| Crystal | Space group | Functional | Remark | net magnetic moment μ [μB per atom] |
|---|---|---|---|---|
| cesium silver bismuth chloride double perovskite | - | HSEsol | - | 0.0 |
| KVF3 (potassium vanadium trifluoride) | #140 | r2SCAN+rVV10 | - | 0.0 |
| Ir3OsRh2Ru2 | #65 | PBE | - | 0.0 |
| In2Os4PPt4 | #123 | r2SCAN | - | 0.0 |
| Hf3NZr5 | #156 | r2SCAN | - | 0.0 |
| Mn3O2(PO4)2 | P-1 | r2SCAN+U | the magnetic order is undecided | 0.0 |
| Cs2CrF4 | P4/mmm | HSE06 | - | 0.0 |
| Be3Sc2F12 | Pbcn | PBE0 | - | 0.0 |
| CaZrO3 | R-3 | r2SCAN | - | 0.0 |
| Li3SbS4 | Pban | r2SCAN+rVV10 | - | 0.0 |
| Lu2Mo3O12 (lutetium molybdate) | #15 | r2SCAN | - | 0.0 |
| Co2Si2Th | #139 | r2SCAN | - | 0.3 |
| LiSnY | #62 | r2SCAN | - | 0.0 |
| USi (uranium monosilicide) | #74 | PBE | - | 0.0 |
| AsCs3K4Te2 | #194 | PBE | - | 0.0 |
| MnNi2Zr | #225 | r2SCAN | - | 1.3 |
| F3Fe2Li2O8S2 | #1 | r2SCAN+U | - | 0.1 |
| AgBa2IO6 | #225 | r2SCAN | - | 0.0 |
| CaFeGe | #129 | r2SCAN+rVV10 | - | 0.0 |
| Cu2MnSe4Si | #7 | r2SCAN+rVV10 | - | 0.0 |
| In5IrLa | #123 | r2SCAN | - | 0.0 |
| VOCl (vanadium(III) oxide chloride) | #59 | r2SCAN+U+rVV10 | - | 0.0 |
| Cu4Rb4S5 | #65 | r2SCAN | - | 0.0 |
| LaBiThSe2 | Pnma | r2SCAN+rVV10 | - | 0.0 |